Computed values

Compound, Symmetry, Method, Result
In2PAs, "Pca21, #29", PBEsol, minimum optical phonon frequency ω_min at the Γ point (imaginary modes negative) 45.75 cm-1
Mg4IrPtIn2, "P-6m2, #187", PET-OMAD-S (machine-learned potential), minimum optical phonon frequency ω_min at the Γ point (imaginary modes negative) 54.85 cm-1
Rb2NaRhCl6, "P-3m1, #164", PBEsol, minimum optical phonon frequency ω_min at the Γ point (imaginary modes negative) 43.77 cm-1; direction-averaged optical dielectric constant 2.973; directionally averaged long-wavelength refractive index 1.724
YTaN2, P63/mmc, PET-MAD-S 1.6 (machine-learned potential), minimum optical phonon frequency ω_min at the Γ point (imaginary modes negative) 96.95 cm-1